Simulation summary

- KNiIO6 (P312): r2SCAN+U enthalpy of formation -0.87 eV atom⁻¹
- HBO2 (R-3m): r2SCAN meta-GGA enthalpy of formation -1.30 eV atom⁻¹ [observed: HBO2 (phase not stated): formation enthalpy = -804.6 kJ/mol (298 K)]
- CaLa2Si (Pnma): DFT (PBE) enthalpy of formation -0.31 eV atom⁻¹
- AgAuS (C2/m): DFT (PBEsol) enthalpy of formation -0.05 eV atom⁻¹
- orthorhombic Cs2MnGeCl6 (#38): r2SCAN+rVV10 enthalpy of formation -1.80 eV atom⁻¹
- triclinic S3O8 (#1): r2SCAN meta-GGA enthalpy of formation -1.06 eV atom⁻¹
- K2Ba2Pt (R-3m): r2SCAN meta-GGA enthalpy of formation -0.43 eV atom⁻¹
- anti-Ruddlesden-Popper Sr4P2O (#139): r2SCAN meta-GGA enthalpy of formation -1.78 eV atom⁻¹
- monoclinic Cs2SrGeO4 (#11): r2SCAN meta-GGA enthalpy of formation -2.21 eV atom⁻¹
- Rb2Au3Tl (Pmma): r2SCAN+rVV10 enthalpy of formation -0.29 eV atom⁻¹
- orthorhombic SbHCO (#31): r2SCAN meta-GGA enthalpy of formation 0.09 eV atom⁻¹
- SrLa3SbSe3 (Pm-3m): r2SCAN+rVV10 enthalpy of formation -2.09 eV atom⁻¹
- trigonal Ge3SbTe4I (#156): r2SCAN+rVV10 enthalpy of formation -0.09 eV atom⁻¹
- Cs8Hf4AsF21 (P3m1): r2SCAN meta-GGA enthalpy of formation -3.48 eV atom⁻¹
- rhombohedral Pb2In2Te3 (#166): optB88-vdW enthalpy of formation -0.34 eV atom⁻¹
- MgSe2O5 (Pbcn): r2SCAN+rVV10 enthalpy of formation -1.46 eV atom⁻¹
- monoclinic RbNbMoO6 (#9): r2SCAN meta-GGA enthalpy of formation -2.51 eV atom⁻¹
- monoclinic Li2SnO2 (#11): optB86b-vdW enthalpy of formation -1.68 eV atom⁻¹
- trigonal ZnPaSbO6 (#149): r2SCAN meta-GGA enthalpy of formation -2.46 eV atom⁻¹
- Ca3Y(BO3)3 (Cm): DFT (PBEsol) enthalpy of formation -3.00 eV atom⁻¹
- orthorhombic LuSI (#59): HSE06+D3 enthalpy of formation -1.97 eV atom⁻¹
- Sc2ZrS4 (C2/m): r2SCAN meta-GGA enthalpy of formation -2.07 eV atom⁻¹
- tetragonal CsTlTe2 (#119): r2SCAN+rVV10 enthalpy of formation -0.65 eV atom⁻¹
- double perovskite Ca2ZnWO6: r2SCAN+rVV10 enthalpy of formation -2.76 eV atom⁻¹